Computed values

We ran MACE-MPA-0 (machine-learned potential) on substitutional indium on the gallium site (In_Ga) (site 1 of 3) in Al3Ga3AsSb5 (space group #6) (1 in 6) and found that its ΔE_sub is 0.18 eV.

We ran PBEsol on the (010) facet of LiP (lithium monophosphide) (space group #14) (12.3 Å film) and found that its work function φ is 4.32 eV.

When Sn3GeSe4 (space group #36) is calculated with PET-OMat-S (machine-learned potential) (remark: doubtful: it includes the strain energy of another functional's geometry), the formation energy per atom is -0.38 eV/atom.

We ran HSE12s on the (10-10) surface of NaTl2CrCl6 (space group P-3m1) (6.0 Å film) and found that its maximum local spin moment is 2.910 μ_B.